DFT results

[r2SCAN with spin–orbit coupling] Rb2LiLuBr6 (Fm-3m): ΔSO = 0.28 eV